Simulation summary

When HfMn₄In in F4̄3m, #216 is calculated with PBEsol, the DOS near EF (about ±0.4 eV) is 1.267 states/eV per atom, the spin polarization near EF is 26.11 % and the highest spin moment of any atom is 0.506 μB.
We ran MS0 on La2Sc in Immm and found that its DOS near EF (about ±0.4 eV) is 1.451 states/eV per atom.
When a neutral B interstitial in HfTi2AlN in Cmcm (30-atom cell) is calculated with r2SCAN+SOC, the DOS near EF (about ±0.4 eV) is 0.510 states/eV per atom.
We ran r²SCAN on a neutral missing Ag atom (V_{Ag}) in Sc₂Zr₂Ag in I4/mmm, #139 (25-atom cell) and found that its DOS near EF (about ±0.4 eV) is 1.259 states/eV per atom.
We ran PBEsol on a neutral Ba-on-Pt antisite (6-fold site) in Ba3Pt7Sn2 in C2/m (36-atom cell) and found that its DOS near EF (about ±0.4 eV) is 0.422 states/eV per atom.
When Li substituting for Ag in AgIn in P6/mmm (1 in 18) is calculated with r²SCAN, the DOS near EF (about ±0.4 eV) is 0.342 states/eV per atom.
We ran EV93 on T′-phase La₂CuO₄ and found that its DOS near EF (about ±0.4 eV) is 0.177 states/eV per atom.
We ran r²SCAN on Ga replacing Sn (Ga_{Sn}) in Heusler MnCo₂Sn (25% Ga) and found that its DOS near EF (about ±0.4 eV) is 0.646 states/eV per atom, its spin polarization near EF is -4.86 %, its total spin moment ms of the cell is 20.22 μB and its highest spin moment of any atom is 3.561 μB.
When Ta₄CoRu₇Al₄ in P4̄3m, #215 is calculated with HSE06, the DOS near EF (about ±0.4 eV) is 0.068 states/eV per atom, the spin polarization near EF is 86.49 % and the highest spin moment of any atom is 1.571 μB.
We ran r²SCAN on Cd replacing Zn (Cd_{Zn}) in CaZnF₅ in C2/c, #15 (1 in 4) and found that its DOS near EF (about ±0.4 eV) is 0.540 states/eV per atom.
We ran r²SCAN on a neutral N vacancy (site 3 of 3) in In3AlN3As in P3m1 (32-atom cell) and found that its DOS near EF (about ±0.4 eV) is 0.123 states/eV per atom.
When CoPdNi₂ in I4̄m2, #119 is calculated with HSE06 (remark: doubtful: the cells may be in different spin or electronic states, so their differences needn't come from the stated change), the DOS near EF (about ±0.4 eV) is 0.347 states/eV per atom, the spin polarization near EF is -51.64 % and the highest spin moment of any atom is 2.310 μB.
When a neutral Sc vacancy (site 3 of 3) in Sc5Ru4Ga in P4/mmm (40-atom cell) is calculated with r2SCAN+rVV10, the DOS near EF (about ±0.4 eV) is 0.686 states/eV per atom.
We ran r²SCAN on a neutral Nb vacancy (site 2 of 6) in Nb14RuPt in Cmmm (32-atom cell) and found that its DOS near EF (about ±0.4 eV) is 0.895 states/eV per atom.
When Sn replacing Si (Sn_{Si}) in Ti₅GeSi₂ in Fmmm, #69 (1 in 8) is calculated with r2SCAN-L, the DOS near EF (about ±0.4 eV) is 1.026 states/eV per atom.
When Mo₃VSe₇Te in P3m1, #156 is calculated with rVV10, the DOS near EF (about ±0.4 eV) is 0.225 states/eV per atom, the spin polarization near EF is -21.74 %, the GH is 28.36 GPa, the polycrystalline Young's modulus (Hill) is 70.95 GPa, the elastic stiffness constant C11 is 147.5 GPa and the elastic stiffness constant C12 is 40.11 GPa.
When B substituting for Si (site 6 of 6) in Si2CGe in Pmm2 (1 in 24) is calculated with HISS, the DOS near EF (about ±0.4 eV) is 0.064 states/eV per atom.
When Al replacing Ru (Al_{Ru}) in tetragonal SrRuO₃ in I4/mcm, #140 (12.5% Al) is calculated with LDA, the DOS near EF (about ±0.4 eV) is 0.594 states/eV per atom, the spin polarization near EF is -0.91 %, the total spin moment ms of the cell is 9.819 μB and the highest spin moment of any atom is 0.816 μB.
When RhPd₂Pt₆ in Immm, #71 is calculated with r2SCAN+SOC, the DOS near EF (about ±0.4 eV) is 1.478 states/eV per atom and the mixing energy relative to RhPt₈ and RhPd₈ in the I4/mmm structure is -22.45 meV per atom.
When Pb replacing Pt (Pb_{Pt}) in Pt₂Te₃ in R3̄c, #167 (1 in 12) is calculated with HSE06, the DOS near EF (about ±0.4 eV) is 0.419 states/eV per atom.
We ran BLYP on BaNbNiAs₂ in I4̄m2, #119 and found that its DOS near EF (about ±0.4 eV) is 0.716 states/eV per atom.
We ran vdW-DF2 on Cs replacing Ba (Cs_{Ba}) in Ba₂TiRuO₆ in Cmmm, #65 (1 in 6) and found that its DOS near EF (about ±0.4 eV) is 0.421 states/eV per atom, its total spin moment ms of the cell is 0.094 μB and its highest spin moment of any atom is 0.032 μB.
When a neutral Al-on-Sb antisite (Al_{Sb}) (next to 1 Al and 3 In) in InAl₅P₄Sb₂ in P3m1, #156 (48-atom cell) is calculated with HSE06, the DOS near EF (about ±0.4 eV) is 0.043 states/eV per atom.
We ran PBEsol on a neutral As vacancy (next to 3 Os and 6 Zr) in ZrOsAs in P31m (27-atom cell) and found that its DOS near EF (about ±0.4 eV) is 0.448 states/eV per atom.
We ran PBEsol on a neutral missing In atom (V_{In}) (site 1 of 2) in ZrIn₃ in I4/mmm, #139 (36-atom cell) and found that its DOS near EF (about ±0.4 eV) is 0.492 states/eV per atom.
When Hf₃ZrRu₄ in Pmmm, #47 is calculated with HISS, the DOS near EF (about ±0.4 eV) is 0.122 states/eV per atom.
We ran LDA on IrNiSi₄ in R3̄m, #166 and found that its DOS near EF (about ±0.4 eV) is 0.255 states/eV per atom.
We ran PBEsol on ThPt4Ge12 in Im-3 and found that its DOS near EF (about ±0.4 eV) is 0.446 states/eV per atom.
We ran HSE06 on Pt replacing Au (Pt_{Au}) in alpha-TiAu (1 in 16) and found that its DOS near EF (about ±0.4 eV) is 0.398 states/eV per atom.
We ran PBEsol on Ag replacing Sn (Ag_{Sn}) in fluorite-type PtSn₂ in Fm3̄m, #225 (1 in 16) and found that its DOS near EF (about ±0.4 eV) is 0.341 states/eV per atom.
When W substituting for Sc in ScVFe4 in F-43m (1 in 4) is calculated with r²SCAN (remark: doubtful), the DOS near EF (about ±0.4 eV) is 0.843 states/eV per atom, the spin polarization near EF is -22.30 %, the total spin moment ms of the cell is 27.37 μB and the highest spin moment of any atom is 2.563 μB.
When Al replacing Si (Al_{Si}) in Fe₂GeSi in P4/mmm, #123 (1 in 8) is calculated with r2SCAN+SOC (remark: doubtful: the average over energy may be far from the value at the Fermi level itself, and can even change the other way), the DOS near EF (about ±0.4 eV) is 0.219 states/eV per atom.